## amorphous ternary oxide containing indium and gallium in a mole ratio of 1 to 2, In atom (bonded to 6 O at 2.10 to 2.50 Å), quenched sample no. 6, free of defects
HSE06 on r2SCAN geometries results
remark: such values missed their lab check, which had only other elements; a learned potential made the glass
¹¹⁵In C_Q: 183 MHz

## an O vacancy near the interface of orthorhombic HfO2(100) on amorphous Al2O3, 1.9 Å into the amorphous Al2O3 from interface 2, at a site bonded to 3 Al
HSE06 hybrid DFT results
remark: one site in one model; not converged with the cell's size; a lower structure may be missing; this method missed its lab check
(+2/0) charge transition level above the VBM of orthorhombic HfO₂: 3.74 eV
ε(+2/0) below the CBM of orthorhombic HfO₂: 2.29 eV
ε(+2/0) − E_VBM, a-Al₂O₃: 3.30 eV
depth of the (+2/0) defect level below the conduction band edge of amorphous Al₂O₃: 2.14 eV

## wurtzite GaN (P63mc), B on Ga's site next to Fe on Ga's site, in its lowest form at each charge
r2SCAN meta-GGA results
remark: not checked against measurements
Ω_rel for q = -1 with EF at the valence-band maximum: -10.2 Å^3
relaxation volume of the defect with charge -1, electron chemical potential at the CBM: -15.9 Å^3
formation energy shift per percent of tensile biaxial (001) strain, q = -1, at EF = EV: 216 meV/%
lowest slope of formation energy vs. tensile strain among defect orientations, uniaxial stress along [100], charge -1, Fermi level at the valence band maximum: 46 meV/%
max ∂E_form/∂ε for [100] uniaxial stress, tension positive, maximum taken over orientations, charge state q = -1, εF = VBM: 87 meV/%

## β-gallium(III) oxide (C2/m), substitutional In on the Ga site neighboring substitutional Fe on the Ga site (In_{Ga}–Fe_{Ga}), charge 0, spin 5/2, on the Ga site with 6 O at a mean 2.00 Å and the Ga site with 6 O at a mean 2.00 Å, about C1 symmetry, nucleus: Ga with 4 O at 1.82 to 1.85 Å, 3.35 Å from the atom with the most spin
DD-PBE0 on HSE06 geometries results
CQ(⁶⁹Ga): 12.9 MHz
spin density integrated over the atom's Voronoi cell: 0.007 electrons

## amorphous SiO2 with 4.1 OH per nm², etch step (*O)2Si(OH)2 + HF(g) + NH3(g) → (*O)SiF(OH)2 + *OH + NH3(g) (HF breaking the Si-O back bond, with NH3 as the proton's relay), at a site where one Si atom starts bonded to O at 1.60, O at 1.63, O at 1.64, O at 1.64 Å, 1.45 nm² cell
HSE06-D3(BJ)//r2SCAN+rVV10 results
remark: not checked against measurements; a better way to the gas may need less; one patch of a glass that a learned potential made; one site of one small amorphous model; the surface is metastable, as it has a lower form
E_des(product): 0.72 eV

## ZrSiO4 (I41/amd), N on O's site next to P on Si's site, charge -1, spin 1/2, about C1 symmetry, nucleus: Si with 4 O at 1.61 to 1.63 Å, 3.68 Å from the atom with the most spin
HSE06 hybrid DFT results
remark: this charge is never the stable one; the isotropic part lacks core polarization
²⁹Si isotropic hyperfine coupling constant: -0.08 MHz
anisotropic part b of the silicon-29 hyperfine interaction (where A∥ = a + 2b): -0.59 MHz

## (001)-oriented monoclinic HfO₂ after surface hydroxylation (7.6 × 10¹⁴ OH/cm² in bridging sites), Cl atom (bonded to Al, and to Hf of the surface) of intact adsorbed AlCl3, adsorbate coverage of 0.95 per nm²
HSE06 ΔSCF on r2SCAN+rVV10 geometries results
remark: not checked against measurements; at best metastable, as a reacted form is lower
Cl 2p3/2 BE shift (reference: Cl attached to Al in AlCl₃ vapor): -2.00 eV

## splitting of surface-bound SiH₂I₂ into adsorbed SiH₂I and one iodine adatom on the silicon-terminated (110) face of Mo₃Si precovered with 14.8 fluorine atoms per square nanometer, A = 1.35 nm²
harmonic transition-state theory on r2SCAN+rVV10//rev-vdW-DF2 results
remark: the same calculation in rev-vdW-DF2 missed its lab check on clean surfaces' barriers; the layer has a lower arrangement that the search missed; the surface itself rearranges; counts from the reactant's rearranged layer; the top may be too high, as its layer is in a higher form than the reactant's; may include a further rebuilding of the surface; only an estimate, as no saddle converged
log10 of the reactive uptake coefficient at 300 °C, excluding site blocking by the layer: -21.5

## clean Rh(111), ordered monolayer of the thiol C11H25NS (R-SH → RS* + ½ H2, R = 11-aminoundecyl), surface density 5.36 molecules per nm², 1 in each cell
rev-vdW-DF2 results
number of gauche defects in the tails: 0 per cell
average number of bonds anchoring the adsorbate to the surface: 3 per molecule
mean S_ads–Rh_surf bond length: 2.46 angstrom

## bixbyite indium(III) oxide (Ia-3), substitutional Rh on the In site (Rh_{In}), on In bonded to 6 O at 2.18 Å on average, magnetization 1 μB per cell at charge +1 and 0 μB per cell at charge 0
HISS results
generalized coordinate change ΔQ, charge states +1/0: 1.36 amu^½ Å
largest atom displacement on changing charge state, +1/0: 0.10 angstrom

## CdMg₃Te₄ (P-43m), substitutional Pb on the Mg site (Pb_{Mg}), chemically ordered alloy, elemental reservoirs (Δμi = 0 for all species)
r2SCAN+rVV10 with HSE06 band edges results
remark: not checked against measurements
E_form (EF at midgap): 2.01 eV
energetically most favorable charge state, Fermi level halfway between VBM and CBM: 0.00 e

## gaseous SrC18H40N6, the monomer of Sr2(iPr-guan)4, from the crystal with space group P-1, 2 formula units per primitive cell
rev-vdW-DF2 results
permanent electric dipole moment (μ): 1.00 D

## diamond cubic Si (Fd-3m), Pt on Si's site next to S on Si's site, charge -1, spin 1/2, about Cs symmetry, nucleus: Si with 4 Si at 2.36 to 2.37 Å, 3.83 Å from the atom with the most spin, mean of 2 alike
HSE06 hybrid DFT results
remark: this charge is never the stable one
spin density integrated over the atom's Voronoi cell: 0.046 electrons
s-projected spin magnetization within the atom's PAW sphere: 0.005 electrons
atomic p spin population ρp (PAW sphere): 0.010 electrons
Nd↑ − Nd↓ in the atom's PAW sphere: 0.003 electrons

## reaction of GeH₃-OH with OH⁻ in water that cleaves its Ge-O bond, 3 additional explicit water molecules, 1 M etchant, associative mechanism
ωB97M-V/SMD//B3LYP-D4 results
remark: this method missed its lab check
electronic energy of the pre-reaction complex with respect to the separated reactants: -40.1 kJ/mol
electronic energy of the first saddle point (Ge–O bond making with H transfer) relative to the separated-reactant asymptote: -9.4 kJ/mol
ΔE_elec of the intermediate (adduct) vs. separated reactants: -33.1 kJ/mol
ΔE(TS2, Ge–O cleavage + H transfer) vs. separated reactants: -11.6 kJ/mol
electronic energy of the post-reactive complex measured from the reactants at infinite separation: -40.0 kJ/mol

## hydroxylated rutile SnO₂(110) with terminal OH groups at 4.7 per nm² and bridging OH groups at 4.7 per nm², Cl atom (in Cl5Si2; bonded to Si; one of 5 alike) of the adsorbed product of the step O-H* + Si2Cl6 → O-Si(SiCl3)Cl2* + HCl (SiCl3 = trichlorosilyl), adsorbate coverage of 0.78 per nm²
r2SCAN ΔSCF on r2SCAN+rVV10 geometries results
remark: not checked against measurements; the product may have lower forms
Cl 2p3/2 BE shift (reference: Cl attached to Si in Si₂Cl₆ vapor): -1.20 eV
initial-state contribution to the Cl 2p3/2 core-level shift relative to Cl bonded to Si in gas-phase Si₂Cl₆: -0.36 eV
final-state component ΔE_final of the Cl 2p3/2 shift from Cl bonded to Si in Si₂Cl₆ gas: -0.84 eV

## R3m phase of InGaZnO₄ with lead impurities occupying 6.25% of the indium lattice sites (7.7×10²⁰ per cm³), crystalline, Ga and Zn in distinct layers, ordered neutral dopants, lattice constants fixed at pristine r2SCAN values, SOC neglected
LAK on r2SCAN geometries results
remark: not checked against measurements; its carriers are neither clearly free nor bound
change in VBM energy due to doping, with the host atom cores as reference: 0.004 eV
Bloch spectral weight of the VB edge: 100 %
VBM weight on Pb: 0.0 %
VBM exchange splitting ΔEex (minority − majority): 0.004 eV

## clean Co(0001), Mo atom (in Cl2Mo; bonded to 2 Cl, and to 4 Co of the surface) of the adsorbed product of the step MoCl3* → MoCl2* + Cl* (earlier: MoCl5 dissociates at its bond to Cl, then the fragment gives Cl to the face), adsorbate coverage of 1.19 per nm²
r2SCAN+rVV10 results
remark: the product may have lower forms
bond distance R(Mo–Cl): 2.30 angstrom
minimum adsorbate–substrate bond length d(Mo–Co): 2.21 angstrom
longest Mo–Co bond length to the surface: 2.78 angstrom
height above the topmost non-hydrogen atom of the adsorbate-free surface: 1.8 angstrom

## substitutional Cl on an Al site at the metastable Al-terminated θ-CuAl2(001)/N-terminated WC-type TaN(0001) coincidence interface, solute on an Al site 1.7 Å from the interface, one per 1.08 nm², 3:15 cell match, 15° rotation, TaN strain 0.1% and -3.7%
r2SCAN meta-GGA results
remark: not checked against measurements; an idealized interface, with no sites tried inside the TaN; the clean interface may be only metastable; may depend strongly on the coverage; a lower structure may exist; the solute relaxes over 1 Å off that site
E_seg relative to a substitutional site in bulk CuAl₂ (negative if bound): -0.62 eV

## interstitial H near the interface of Al2O3 on In-terminated InP(001), 9.1 Å into the InP from interface 1, the upper cation-terminated (001) face of InP against Al2O3, bonded to 1 P at charge +1, bonded to 1 In at charge -1
r2SCAN meta-GGA results
remark: one site in one model; shallow levels aren't counted; its depth differs with its charge
q(EF = E_VBM), InP: 1 e
thermodynamically stable charge state at EF = E_CBM in InP: -1 e

## gas-phase ion-pair formation e⁻ + Pt(CO)3(py) → Pt(CO)2(py)⁻ (as loosely held pieces) + CO⁺ + e⁻, py: pyridine
PBE0-D3(BJ)//ωB97X-D3(BJ) results
remark: not checked against measurements
reaction threshold energy from thermochemistry at 0 K: 13.97 eV

## AlGa₃P₄ (P-43m), substitutional Co on the Ga site (Co_{Ga}), ordered alloy
DD-RSH-CAM results
remark: this method missed its lab check on levels
zero-phonon transition energy for electron capture by the q = 0 defect: 2.15 eV
Franck–Condon shift for electron capture at charge 0: 0.13 eV
mean phonon energy Eph for capture of an electron by the 0 charge state: 35 meV
lower bound on the electron–phonon coupling strength (Huang–Rhys S) for electron capture at defect charge 0: 3.6
classical NMP barrier (e⁻ capture, initial charge state 0): 8.03 eV
peak photon energy emitted if electron capture by the 0 charge state is radiative: 2.02 eV

## copper (Cu) (Fm-3m), cleavage through a sheet of Sn on Cu sites in the (111) plane, 6.03 Sn atoms/nm² (1 per 3 primitive surface cells), charge-neutral supercell, cleaved between atomic layers 2.06 Å apart
PBEsol on rescaled r2SCAN geometries results
remark: not checked against measurements
relaxed work of separation W_sep (both surfaces combined): 1.908 J/m2

## Si at the Σ13 symmetric tilt grain boundary of bcc W with boundary plane (431) and tilt axis [-111], most stable solute configuration, Γ = 1/1.02 atoms/nm²
r2SCAN meta-GGA results
distance from the Si solute to the nearest W atom: 2.50 angstrom
QTAIM charge of the Si solute: -0.58 e
Voronoi volume of the Si solute: 15.5 Å^3

## hafnon (hafnium orthosilicate), O vacancy neighboring substitutional F on the O site (V_{O}–F_{O}), charge 0, spin 1/2, about Cs symmetry, nucleus: O with 1 Si at 1.63 Å and 2 Hf at 2.12 to 2.25 Å, 3.03 Å from the atom with the most spin, mean of 2 alike
r2SCAN on HSE06 geometries results
remark: this charge is never the stable one; in a test radical the isotropic part was over 25% off the all-electron value
isotropic part of the ¹⁷O hyperfine tensor: -31.1 MHz
anisotropic ¹⁷O hyperfine coupling constant b (A∥ = a + 2b): -6.46 MHz